{"compound": "H-saturated Si(100)-2×1 (two H per dimer, one on each Si)", "system": "band of the N-C stretch of CH2 bonded to C and N (mixed with the rock of CH3 bonded to C; C-C stretch of CH3 bonded to C; the lower in wavenumber of 2 such; one mode per cell) at the reacting site after the step Si-H* + Hf(NEtMe)4 → Si-Hf(NEtMe)3* + HNEtMe, cell covering 1.2 square nanometres", "method": "rev-vdW-DF2", "remark": "the product may have lower forms", "average length of the bonds undergoing the stretching vibration [angstrom]": 1.461}
{"compound": "α-cristobalite SiO2(101) with 4.9 single silanols per nm²", "system": "band of the O-H stretch of OH bonded to Hf (the lower in wavenumber of 2 such; one mode per cell) at the reacting site after the step Hf-O-H* + SiCl4 → Hf-O-SiCl3* + HCl (earlier: HfCl4 binds at O-H and loses Cl as HCl, then H2O replaces the grafted group's Cl with OH, releasing HCl (three times)), 1.6 nm² cell", "method": "rev-vdW-DF2", "remark": "the product may have lower forms", "average length of the bonds undergoing the stretching vibration [angstrom]": 0.972}
{"compound": "Ge(100)-(2×1), with one OH and one H on each dimer, and every OH on the same side of the row", "system": "band of the Ge-O stretch of OH bonded to Ge (2 modes per cell) at the reacting site before the step O-H* + HfCl4 → O-HfCl3* + HCl, 1.3 nm² cell", "method": "r2SCAN+rVV10", "average length of the bonds undergoing the stretching vibration [angstrom]": 1.805, "Cartesian harmonic force constant k coupling the two atoms along their bond [eV/Å²]": 18.8}
{"compound": "hydroxylated bixbyite-type In2O3(111) (3.4 bridging OH nm⁻²)", "system": "band of the O-H stretch of OH bonded to three In (3 modes per cell) at the reacting site before the step O-H* + HfCl4 → O-HfCl3* + HCl, cell covering 1.8 square nanometres", "method": "DFT (PBEsol)", "average length of the bonds undergoing the stretching vibration [angstrom]": 0.974}
{"compound": "Ru(0001) with no preadsorbed species", "system": "band of the N-N stretch of NH2 bonded to N and Ru (mixed with the skeletal bend at Ru bonded to N and 9 Ru; one mode per cell) at the reacting site after the step N2H4 → NHNH2* + H* (N2H4 dissociates at a bond to H), cell covering 1.0 square nanometres", "method": "r2SCAN+rVV10", "remark": "the product may have lower forms", "average length of the bonds undergoing the stretching vibration [angstrom]": 1.446, "Cartesian harmonic force constant k coupling the two atoms along their bond [eV/Å²]": 16.9, "relative contribution of the named vibration to the band [%]": 70}
{"compound": "hydroxylated monoclinic HfO2(-111), with 2.3 terminal OH and 2.3 bridging OH per nm²", "system": "band of the Hf-O stretch of OH bonded to two Hf (mixed with the skeletal bend at Hf bonded to three Cl and three O; one mode per cell) at the reacting site before the step O-HfCl3* + H2O → O-HfCl2(OH)* + HCl (earlier: HfCl4 binds at O-H and loses Cl as HCl), 1.3 nm² cell", "method": "DFT (PBEsol)", "average length of the bonds undergoing the stretching vibration [angstrom]": 2.143}
{"compound": "clean Si0.75Ge0.25(001)-2×1", "system": "band of the symmetric Si-Cl stretch of Cl bonded to Si (mixed with the Si-Si stretch of SiH bonded to two Cl and Si; one mode per cell) at the reacting site after the step SiH2Cl2(g) → SiHCl2* + H* (at the two atoms of one dimer (bare Si and bare Si)), cell covering 2.4 square nanometres", "method": "rev-vdW-DF2", "remark": "the product may have lower forms", "average length of the bonds undergoing the stretching vibration [angstrom]": 2.074}
{"compound": "(0001) surface of β-Si3N4 bearing 6.0 NH2 and 6.0 NH per square nanometer", "system": "band of the Si-N stretch of NH2 bonded to Si (mixed with the motion of the slab's own bonds; one mode per cell) at the reacting site after the step N-H* + Hf(NEtMe)4 → N-Hf(NEtMe)3* + HNEtMe, cell covering 1.5 square nanometres", "method": "rev-vdW-DF2", "remark": "the product may have lower forms", "average length of the bonds undergoing the stretching vibration [angstrom]": 1.724}
{"compound": "AlN(10-10), with one NH2 on each top Al and one H on each top N", "system": "band of the N-H stretch of hydrogen-bonded NH bonded to Al and Hf (one mode per cell) at the reacting site after the step N-H* + HfCl4 → N-HfCl3* + HCl, 0.9 nm² cell", "method": "HSE06-D3(BJ)", "remark": "the product may have lower forms", "average length of the bonds undergoing the stretching vibration [angstrom]": 1.030}
{"compound": "(0001)-oriented SiC (4H polytype) with one OH bonded to each uppermost silicon atom", "system": "band of the symmetric C-H stretch of CH3 bonded to Si (3 modes per cell) at the reacting site after the step O-H* + SiMe3(NMe2) → O-SiMe3* + HNMe2, cell covering 1.0 square nanometres", "method": "r2SCAN+rVV10", "remark": "an idealized termination; the product may have lower forms", "average length of the bonds undergoing the stretching vibration [angstrom]": 1.094, "Cartesian harmonic force constant k coupling the two atoms along their bond [eV/Å²]": 30.0}
{"compound": "clean GaN(0001)-2×2 with Ga adatoms", "system": "band of the Ga-H stretch of GaH bonded to three N (one mode per cell) at the reacting site after the step H2(g) → H* + H* (at an adatom and the nearest rest atom (bare Ga and bare Ga)), 1.0 nm² cell", "method": "r2SCAN+rVV10", "remark": "the product may have lower forms", "average length of the bonds undergoing the stretching vibration [angstrom]": 1.551, "Cartesian harmonic force constant k coupling the two atoms along their bond [eV/Å²]": 12.8}
{"compound": "Si0.5Ge0.5(100)-(2×1), with one H on each dimer atom", "system": "band of the Ge-H stretch of GeH bonded to Ge and two Si (2 modes per cell), 1.2 nm² cell", "method": "r2SCAN+rVV10", "remark": "one random arrangement of the alloy", "average length of the bonds undergoing the stretching vibration [angstrom]": 1.540, "Cartesian harmonic force constant k coupling the two atoms along their bond [eV/Å²]": 15.0}
{"compound": "Cu(111) with no preadsorbed species", "system": "band of the symmetric C-H stretch of CH2 bonded to C and S (one mode per cell) at the reacting site after the step EtSH → SEt* + H* (EtSH dissociates at a bond to H), cell covering 0.9 square nanometres", "method": "rev-vdW-DF2", "remark": "the product may have lower forms", "average length of the bonds undergoing the stretching vibration [angstrom]": 1.104}
{"compound": "Co(0001) with no preadsorbed species", "system": "band of the Co-S stretch of S bonded to C and three Co (mixed with the motion of the slab's own bonds; one mode per cell) at the reacting site after the step EtSH → SEt* + H* (EtSH dissociates at a bond to H), cell covering 0.8 square nanometres", "method": "r2SCAN+rVV10", "remark": "the product may have lower forms", "average length of the bonds undergoing the stretching vibration [angstrom]": 2.189, "Cartesian harmonic force constant k coupling the two atoms along their bond [eV/Å²]": 6.6, "relative contribution of the named vibration to the band [%]": 66}
{"compound": "hydroxylated α-Al2O3(0001) slab bearing 15.3 bridging OH per square nanometer of surface", "system": "band of the O-H stretch of hydrogen-bonded OH bonded to two Al and Hf (the higher in wavenumber of 2 such; one mode per cell) at the reacting site after the step O-HfCl3* + H2O → O-HfCl2(OH)* + HCl (earlier: HfCl4 binds at O-H and loses Cl as HCl), cell covering 1.4 square nanometres", "method": "DFT (PBEsol)", "remark": "the product may have lower forms", "average length of the bonds undergoing the stretching vibration [angstrom]": 1.000}
{"compound": "amorphous Si2N2O with 1.7 NH2, 3.4 OH and 3.4 NH per nm²", "system": "band of the antisymmetric N-H stretch of NH2 bonded to Si (2 modes per cell), 1.2 nm² cell", "method": "DFT (PBEsol)", "remark": "one small patch, and a learned potential made the glass", "average length of the bonds undergoing the stretching vibration [angstrom]": 1.021}